Calculated properties

r2SCAN-D4/SMD//B3LYP-D4 predicts that the aqueous oxidation of the Si-H bond of Si-H at a corner of a ten-atom cage cut from silicon and capped with H, as on a (111) face (a cluster model of silicon) by peracetic acid (3 extra explicit waters, c(etchant) = 1 mol/L, oxidation in one step) (remark: this method missed its lab check) has a Gibbs free energy of the reactant complex relative to the separated reactants at 25 °C of 24.1 kJ mol⁻¹, a Gibbs free energy of activation relative to the separated reactants at 25 °C (Si–O and H–O forming, Si–H and O–O breaking, 4 H transferred) of 70.3 kJ mol⁻¹ and a ΔG of the product complex vs. separated reactants (25 °C) of -373.7 kJ mol⁻¹.
DFT-HSE06 gives Ba on Ga's site in β-Ga2O3 (C2/m) (on the 4i site with 4 O neighbours at a mean 1.85 Å) (remark: the host's gap may be too narrow; not checked against measurements) a (+2/−1) defect level above the top of the valence band of 1.65 eV and a (+2/−1) defect level below the bottom of the conduction band of 2.57 eV.